DFT results

Task: estimate the DFT-r2SCAN result for the (110) face of thorium monosulfide (ThS) (space group Fm-3m, #225) (4.0 Å film).
Answer: surface energy 1.34 J/m²

Task: estimate the DFT-r2SCAN result for the (100) face of MgZn<sub>4</sub>S<sub>5</sub> (space group Imm2, #44) (5.7 Å film).
Answer: surface energy 0.60 J/m²